According to HSE06 on r²SCAN geometries, a Zn atom (bonded to 4 O at 1.93 to 2.07 Å) in amorphous Ga-Zn mixed oxide with a molar Ga-to-Zn ratio of 1:5 (defect-free, quenched sample 6) (remark: such values missed their lab check; a learned potential made the glass) has a C_Q (e²qQ/h) of ⁶⁷Zn of 15.5 MHz.